Calculated properties

crystal & case & method & remark & segregation energy at the most stable site, relative to a substitutional site in bulk NiAl (negative = favorable segregation) [eV] \\
\hline
Cu on the Al sublattice at the Σ9 (221)[1-10] symmetric tilt GB of CsCl-ordered NiAl & solute coverage of one atom per 0.74 nm² & RPBE & not checked against measurements & -0.11 \\